r²SCAN gives Ag2AuGaF6 [C2/m] a lattice constant a of 6.994 angstrom, a lattice parameter b of 8.447 angstrom and a c lattice constant of 5.068 angstrom.
optB86b-vdW predicts that Co substituting for Cu in Pd7Cu [Fm-3m] (1 in 4) has a spin polarization P close to the Fermi level of -13.34 % and a largest atomic spin magnetic moment of 2.159 μB.
SOGGA gives Se_Cl in orthorhombic Ag2ClF2 [Fddd] (1 in 6) a D(E) averaged from about 0.4 eV below to about 0.4 eV above EF of 0.530 states/eV per atom.
HSE06 predicts that orthorhombic Pb2SnSSe2 (100) [Imm2] (8.4 Å film) has an electron affinity χ of 3.31 eV.
HISS gives the (10-10) surface of GdPt2In [P63/mmc] (11.8 Å film) (remark: doubtful: it includes the strain energy of another functional's geometry) a surface formation energy of 1.68 J m⁻².
r²SCAN gives Zn_Co (next to 6 Co and 6 Ni) in trigonal Fe3Co2Ni5 [P3m1] (12.5% Zn) a D(E) averaged from about 0.4 eV below to about 0.4 eV above EF of 0.903 states/eV per atom, a spin polarization P close to the Fermi level of -69.54 %, a total spin magnetic moment of the cell of 58.95 μB and a largest atomic spin magnetic moment of 2.779 μB.
LDA gives the (010) surface of InAl3P4 [Cm] (9.8 Å film) a VBM depth below vacuum of 5.76 eV.
r²SCAN predicts that Zn substituting for Mg in MgCdTe2 [Pmc21] (1 in 8) has a lattice constant a of 4.590 angstrom, a lattice parameter b of 7.931 angstrom, a c lattice constant of 7.509 angstrom, an average bond length at the dopant site (4 nearest neighbors) of 2.673 angstrom and a volumetric strain based on volume per atom of -1.020 %.